compound; symmetry; case; theory; remark; result
gaseous ZrCl2(OtBu)⁻; -; singlet, anion of: (tert-butoxo)dichlorozirconium; ωB97X-D3(BJ); -; zero-point energy 3.467 eV
Si adatom on Rh-terminated Pnma Rh2Si(100); -; bulk-truncated surface, most stable termination; r2SCAN; not checked against measurements; effective formation energy (against the bulk, stoichiometric crystal at 300 °C) 1.44 eV
amorphous Ta2O5 with 4.7 OH per nm²; -; reaction O-H* + MoO2(acac)2 → O-MoO(OH)(acac)2* (MoO2(acac)2 = bis(acetylacetonato)dioxomolybdenum), 1.27 nm² cell; ωB97M-V//r2SCAN+rVV10; "not checked against measurements; one patch of a glass that a learned potential made; the slab has a lower form"; reaction energy (from the separated reactants to the adsorbed products) -0.78 eV
amorphous Ga2O3; -; "O vacancy holding one H (charge 0; as H on metal; the missing O was bonded to 3 Ga; nearest metals Ga at 1.8 Å, Ga at 2.0 Å, Ga at 2.2 Å, Ga at 3.2 Å and Ga at 3.3 Å)"; HSE06; "not checked against measurements; a learned potential made the glass"; energy relative to the mean of the two neighbouring charge states (positive if this form is never stable) 0.56 eV
Nb5N6; P63/mcm; r2SCAN structure; r2SCAN + SOC + Boltzmann transport with a constant mean free path; the same calculation in r2SCAN missed its lab check; "apparent carrier density from the size of the mean Hall coefficient at 295 K 1.60 ×10²² cm⁻³; Hall mobility at 295 K per nm of mean free path 2.10 cm²/(V s)"
decomposition of adsorbed cyclo[CH2CH2CH2CH2CH] to adsorbed cyclo[CH2CH2CH2CHCH] and adsorbed H on Si-terminated PtSi(011) (cell axes b < a < c); -; -; RPBE//rev-vdW-DF2; -; activation barrier from the adsorbed reactant 1.19 eV
amorphous InGaZnO4 (cooled at 270 K/ps); -; "Zn atom (neighbours O at 1.89, 1.92, 2.15 and 2.38 Å; nearest metal Zn at 3.03 Å; 1.73 Å from the defect) at an O vacancy (charge +2; the missing O was bonded to 1 In, 1 Ga and 1 Zn; nearest metals Zn at 1.7 Å, In at 2.1 Å, Ga at 2.9 Å, Zn at 3.2 Å and Zn at 3.5 Å)"; HSE06 on r2SCAN geometries; "such values missed their lab check; a learned potential made the glass; includes a lasting rearrangement of the glass"; "quadrupole coupling C_Q of ⁶⁷Zn -39.2 MHz; field-gradient asymmetry η 0.68"
α-cristobalite SiO2(101) surface with 4.9 single silanol groups per nm²; -; "surface O atom (bonded to Si, and to Si of the adsorbate; 0.1 Å above the adsorbate-free surface's top heavy atom) beside the adsorbed product of the step O-H* + Si2Cl6 → O-Si(SiCl3)Cl2* + HCl (SiCl3 = trichlorosilyl), surface coverage 0.61 nm⁻²"; r2SCAN on r2SCAN+rVV10 geometries; the product may have lower forms; "Bader charge of O (ground state) -1.61 e; Bader charge of O (with the core hole, counting its charge) -0.91 e"